DFT results

a hydrogen-like model (on r²SCAN's band mass) run on orthorhombic Nb8O14Sr in Pbam, #55, Li interstitial (Li_i) (remark: a hydrogen-like estimate) finished: donor energy level below the bottom of the conduction band = 0.03 eV, trap depth of the deepest defect level, relative to the nearest band edge = 0.03 eV